Computed values

Formula; Space group; System; measured; Method; Result
Ta3Os3Be2Si; P-62m; -; -; DFT-r2SCAN; cell volume per atom 13.8 Å3/atom
AgNdSe2; P-421m; -; -; r2SCAN+rVV10; mass fraction released as Se in the first step 9.6 %
MnHg7O2; C2/m; -; -; DFT-r2SCAN; E_form -0.56 eV/atom
GdMgPd2; Fm-3m; compare: mixture; -; LDA against the same mixture; energy above the competing phase assemblage in the local-density approximation 50 meV per atom
Li4BeN2; Cm; -; -; DFT-r2SCAN; E_form -0.59 eV/atom
K2PtBr4; P4/mmm; -; -; r2SCAN+rVV10; cell volume per atom 32.5 Å3/atom
ZnWO4; P2/c; -; density = 7.87 g/cm³; r2SCANh; "theoretical direct gap E_g^dir 4.24 eV; D_calc 7.96 g/cm³; energy above the convex hull of competing phases -56 meV per atom"
Na3GdBr6; R-3; -; -; DFT-r2SCAN; "D_calc 3.70 g/cm³; energy above the convex hull of competing phases 12 meV per atom; cohesion energy 3.45 eV/atom"
KGaO2; P41212; -; -; DFT-r2SCAN; magnetic moment per atom 0.00 Bohr magnetons per atom
NiMn3S4; Fmm2; -; -; r2SCAN+rVV10; "largest site-resolved magnetic moment 4.05 μB; saturation magnetisation μ_0M_s 0.22 T"
Li3Ag2F6; P1; -; -; DFT-r2SCAN; E_form -2.23 eV/atom
RaBaFeWO6; Cccm; -; -; r2SCAN+U; E_form -2.63 eV/atom
Cs3NaAu4; I-43m; -; -; DFT-r2SCAN; magnetic moment per atom 0.00 Bohr magnetons per atom
NaAuBr4; P-42c; -; -; DFT-HSE06; E_form -0.70 eV/atom
LuHfHO3; Pc; -; -; DFT-r2SCAN; E_form -3.08 eV/atom
Cs2TlBiBr6; Fm-3m; -; -; DFT-HSE06; theoretical direct gap E_g^dir 2.12 eV